DFT results

crystal, space group, case, method, result
scheelite-type LuVO4, I41/a, "(101) surface, 9.0 Å film", r²SCAN, ionization potential (IP) 6.42 eV
In2OSc6, "Fm-3m, No. 225", -, r²SCAN, D(E) averaged from about 0.4 eV below to about 0.4 eV above E_F 1.026 states/eV per atom
Ni5Pt2(100) slab, "C2/m, No. 12", 4.0 Å film, HSE, electron work function 4.72 eV
Al4Ni3Pt, "I4/mmm, No. 139", -, optB88-vdW, D(E) averaged from about 0.4 eV below to about 0.4 eV above E_F 0.418 states/eV per atom